PBE0-D3(BJ)//ωB97X-D3(BJ) predicts that gaseous MoCp(allyl)(CO)2 (name: (allyl)dicarbonyl(cyclopentadienyl)molybdenum) (remark: not checked against measurements) has an IE_v of 7.10 eV, an adiabatic IE of 6.81 eV, an adiabatic electron affinity EA_ad (anion undergoes rearrangement) of 0.27 eV and a vertical detachment energy of the rearranged negative ion of 2.36 eV.
B2GP-PLYP-D3(BJ)//ωB97X-D3(BJ) predicts that gaseous WF4(OH) (name: tetrafluoro(hydroxo)tungsten) (remark: not checked against measurements) has an IE_v of 9.10 eV, an adiabatic IE of 8.44 eV and a vertical first electron affinity of 1.25 eV.
PBE0-D3(BJ)//ωB97X-D3(BJ) gives gaseous CuCp (name: (cyclopentadienyl)copper) (remark: not checked against measurements) an IE_v of 7.57 eV, an adiabatic IE of 7.43 eV and a vertical first electron affinity of 0.73 eV.
ωB97M-V//ωB97X-D3(BJ) gives gaseous Mo(NtBu)(NMe2) (name: (tert-butylimido)(dimethylamido)molybdenum) (remark: not checked against measurements) an IE_v of 6.96 eV, a vertical first electron affinity of 0.77 eV, an adiabatic EA of 0.88 eV and a VDE (anion) of 0.88 eV.
B2GP-PLYP-D3(BJ)//ωB97X-D3(BJ) gives gaseous Se(SiMe3)Cl (name: chloro(trimethylsilyl)selenium) (remark: not checked against measurements) an IE_v of 8.61 eV, an adiabatic IE of 8.33 eV, a vertical first electron affinity of 0.31 eV, an adiabatic EA of 1.76 eV and a VDE (anion) of 3.16 eV.
PBE0-D3(BJ)//ωB97X-D3(BJ) predicts that gaseous BF2(NH3) (name: amminedifluoroboron) (remark: not checked against measurements) has an IE_v of 7.17 eV, an adiabatic electron affinity EA_ad (anion fragments into a weakly bound complex) of 0.45 eV and a VDE (fragmented anion, loosely held together) of 1.80 eV.
PBE0-D3(BJ)//ωB97X-D3(BJ) gives gaseous AlMe(O2CH) (name: (formato)(methyl)aluminium) (remark: not checked against measurements) an IE_v of 7.43 eV, an adiabatic IE of 6.39 eV, a vertical first electron affinity of 0.49 eV, an adiabatic electron affinity EA_ad (anion undergoes rearrangement) of 1.03 eV and a vertical detachment energy of the rearranged negative ion of 2.00 eV.
B2GP-PLYP-D3(BJ)//ωB97X-D3(BJ) predicts that gaseous Ir(Me-amd)(C2H4)2 (name: (N,N'-dimethylacetamidinato)bis(ethylene)iridium) (remark: not checked against measurements) has an IE_v of 7.10 eV, an adiabatic IE of 6.85 eV, an adiabatic EA of -0.23 eV and a VDE (anion) of 2.03 eV.